Calculated properties

compound	symmetry	method	result
BFeSi	No. 12	r²SCAN	largest local moment 1.08 μB; saturation magnetization 0.00 T; modulus of the electron spin polarization P(E_F) 0.00 %; min(E_non-FM) − E_FM -43 meV per magnetic atom
(111) Ba5Nb2PbS10 surface	No. 42	r²SCAN	E_surf 0.41 J/m²